crystal	case	theory	remark	ΔE_ads before reaction (negative if bound) [eV]
amorphous SiO2 with a surface OH concentration of 4.1 × 10¹⁴ cm⁻²	etch step (*O)2Si(OH)2 + HF(g) → (*O)SiF(OH)2 + *OH (HF breaking the Si-O back bond), at one SiO₄ unit with initial-state Si–O distances of 1.60, 1.63, 1.64 and 1.64 Å, lateral cell area 1.45 nm²	RPBE//r2SCAN+rVV10	not checked against measurements; one patch of a glass that a learned potential made; one site of one small amorphous model; the surface is metastable, as it has a lower form	-0.16